Calculated properties

formula & symmetry & functional & result \\
\hline
Hg₂SCN & C2/m & r2SCAN+D4 & volume 22.1 Å³ per atom \\
Rb₂SnBr₄ & P4/mmm & HSE06 hybrid DFT & calculated band gap 0.37 eV \\
SrSiP₂ & I4̄2d & r2SCAN meta-GGA & formation energy -0.83 eV per atom \\
antiperovskite La₃PbC & - & r2SCAN meta-GGA & logarithmic mean energy of the phonons that couple in r2SCAN 12.1 meV; London penetration depth without defects in r2SCAN 88 nm; coherence length without defects in r2SCAN 87 nm; spread of the superconducting gap over the Fermi surface in r2SCAN 92 %; product of λ and the phonons' mean square energy in r2SCAN 275 meV²; depairing current density without defects 15 MA/cm² \\
Li₂VO₂N & Imm2 & the Bethe-Salpeter equation (on r2SCAN's bands) & binding energy of the lowest singlet exciton by the Bethe-Salpeter equation 1.305 eV; height of the first bright exciton above the lowest singlet 18 meV; total oscillator strength of the first bright exciton 5.10 per nm³; height of the lowest singlet exciton above the lowest triplet 79.6 meV \\
Sb3AsO2S4 & P1 & r2SCAN meta-GGA & electronic permittivity by r2SCAN 7.31 \\
brannerite-type ThTi₂O₆ & - & r2SCAN meta-GGA & static dielectric constant 31.2 \\
InAsTe3 & R3m & r2SCAN+rVV10 & magnetic moment 0.00 μB per atom \\
SrBi₆Te & P4/mmm & r2SCAN meta-GGA & magnetic moment 0.00 μB per atom \\
ordered Rb₀.₅Li₀.₅Cl & P3₁21 & r2SCAN, of the electrons alone, at long wavelengths & refractive index 1.493; birefringence 0.007 \\
ordered GeTe₀.₂₅Se₀.₇₅ & P3m1 & r2SCAN+D4 & density 5.41 g/cm³; energy above competing phases 14 meV/atom \\
KGeBrF₂ & P2₁/m & HSE06 hybrid DFT & calculated least direct gap 4.62 eV \\